{"compound": "dimerized Si(100) (2×1) with a monolayer of Cl, one on each dimer atom", "system": "C atom (in C4H10AlO; bonded to H, O and 2 C) of reacted AlMe2(OiPr) (split into C4H10AlClO (with Cl from the slab, with no bond to the surface) and CH3 (on Si)), coverage 0.85 per nm²", "method": "HSE06 ΔSCF on r²SCAN+rVV10 geometries", "remark": "not checked against measurements; other products may be lower", "chemical shift of the C 1s binding energy against C with H, O and 2 C neighbours in a free dimethylaluminium isopropoxide (DMAI) molecule [eV]": -0.73}